DFT results

With r²SCAN, we obtain for the cesium silver magnesium fluoride Cs2AgMgF6 (space group P4/mmm) a calculated direct band gap of 0.37 eV.
Calculations on VNiPt4 intermetallic (space group C2/m) with r²SCAN yield a calculated band-gap energy of 0.00 eV.
Calculations on AlInNi2Pd2Zr2 (space group P-4m2) with r²SCAN yield a reflectivity at 450 nm of 43 %, a reflectivity at 550 nm of 45 %, a reflectivity at 633 nm of 43 % and a reflectivity at 650 nm of 42 %.
With r²SCAN, we obtain for Sc2WAl3 intermetallic (space group P6_3/mmc) a Sc 3d PDOS per atom integrated over occupied states of 1.7, a centroid of the occupied Sc 3d PDOS (EF = 0) of -1.52 eV, a W 5d PDOS per atom integrated over occupied states of 5.4, a centroid of the occupied W 5d PDOS (EF = 0) of -1.44 eV, an Al 3p PDOS per atom integrated over occupied states of 2.4 and a centroid of the occupied Al 3p PDOS (EF = 0) of -3.00 eV.
With r²SCAN, we obtain for Y2Pd2Zn3 (space group C2/m) a N_4d(EF) of Y in states/(eV·Y atom) of 0.86, a N_4d(EF) of Pd in states/(eV·Pd atom) of 0.13 and a N_3d(EF) of Zn in states/(eV·Zn atom) of 0.009.
Calculations on the sodium thallium indium iodide NaTlIn2I4 (space group P2/m) with r²SCAN+rVV10 yield a mean net atomic charge of Na from Bader analysis of 0.87 e, a mean net atomic charge of Tl from Bader analysis of 0.56 e, a mean net atomic charge of In from Bader analysis of 0.64 e and a mean net atomic charge of I from Bader analysis of -0.68 e.
With r²SCAN, we obtain for ordered Ta0.5Nb0.5Mo (space group F-43m) a cell volume per atom of 16.6 Å³/atom.
With r²SCAN+rVV10, we obtain for ZrInBi2 (space group P4/mmm) an unscreened intraband plasma energy of 6.12 eV, a minimum unscreened ħω_p over polarizations of 5.32 eV, a lowest plasmon frequency of 14.51 eV, a quasi-static Q_LSPR (−ε1/ε2) at 633 nm of 0.42, a percentage of solar radiation absorbed by an opaque slab of 35 % and a VLT (10 nm film) of 25 %.
Calculations on Ir3Zn (space group Imm2) with r²SCAN yield a Vzz at the Zn nucleus of 4.73 ×10²¹ V/m², an asymmetry parameter of the electric field gradient at Zn of 0.11, a modulus of the zinc nuclear quadrupole coupling e²Qq/h of 14.0 MHz and a highest nuclear quadrupole resonance frequency of zinc of 4.18 MHz.
With r²SCAN, we obtain for the thorium germanide Th2Ge (space group I4/mcm) a DOS at EF with SOC of 0.62 per eV per atom.
With r²SCAN+U shifted to the HSE06 gap, we obtain for the strontium yttrium tungsten oxide Sr2YWO6 (space group P2_1/c) a calculated absorption threshold measured from the band-gap energy of 0.56 eV, a direct absorption onset at α = 10 μm⁻¹ of 1.72 eV, an α_dir(589 nm) of 0.30 per μm and an ideal PCE at 0.5 μm absorber thickness (direct transitions only) of 10.5 %.
With r²SCAN, we obtain for Ba7Ag4Au (space group Cm) a mean net atomic charge of Ba from Bader analysis of 1.07 e, a mean net atomic charge of Ag from Bader analysis of -1.47 e and a mean net atomic charge of Au from Bader analysis of -1.58 e.
With r²SCAN, we obtain for CaSc2Zn6 intermetallic (space group P6/mmm) a ΔHf of -0.34 eV/atom.
With r²SCAN, we obtain for La2Au6Ga intermetallic (space group P-3m1) a nearest-neighbour Au–Ga distance of 2.64 Å and a nearest-neighbour La–Au distance of 3.19 Å.
With r²SCAN, we obtain for the copper gold germanide Cu4Au4Ge (space group I4/mmm) an imaginary part of the dielectric constant due to interband transitions at 0.5 eV of 138, an imaginary part of the dielectric constant due to interband transitions at 0.75 eV of 71, an imaginary part of the dielectric constant due to interband transitions at 1 eV of 36, an imaginary part of the dielectric constant due to interband transitions at 1.25 eV of 21, an imaginary part of the dielectric constant due to interband transitions at 1.5 eV of 17 and an imaginary part of the dielectric constant due to interband transitions at 2 eV of 10.
With r²SCAN, we obtain for the yttrium iridium indium silicide Y3IrIn3Si2 (space group P-62m) a bulk modulus B0 of 96 GPa.
Calculations on CFe2GeZr (space group Cmcm) with r²SCAN yield a maximum sphere-projected spin moment of 1.94 μB and an energy of the lowest competing magnetic order relative to the lowest altermagnetic order of -95 meV per magnetic atom.
Calculations on Ba2PtCuAl4 (space group Amm2) with r²SCAN yield a bulk modulus B0 of 55 GPa.
With r²SCAN + spin-orbit coupling, we obtain for the cesium rubidium cadmium fluoride CsRbCd2F6 (space group P4/mmm) a valence-band spin-splitting energy of 0.00 meV, a valence-band spin-splitting strength αv of 0.00 eV Å, a spin-splitting energy ΔE (CB) of 0.00 meV and a CB spin-splitting coefficient α of 0.00 eV Å.
With r²SCAN, we obtain for the titanium gold antimonide Ti10AuSb5 (space group I422) a nearest-neighbour Au–Sb distance of 2.66 Å, a distance between nearest titanium atoms of 2.66 Å and a nearest-neighbour Ti–Sb distance of 2.77 Å.
With r²SCAN+rVV10, we obtain for the strontium lead sulfide Sr3PbS4 (space group Pmmm) a ΔHf of -2.04 eV/atom.
Calculations on ZrNiIrIn intermetallic (space group F-43m) with r²SCAN yield a DOS(EF) of 0.16 per eV per atom.
With HSE, we obtain for the potassium silver niobium oxide K2AgNbO4 (space group I-4) a calculated direct band gap of 4.59 eV and a calculated band gap in the presence of spin-orbit coupling of 3.51 eV.
Calculations on the yttrium cobalt gallium germanide Y3CoGa3Ge2 (space group P-62m) with r²SCAN yield a cell volume per atom of 19.1 Å³/atom.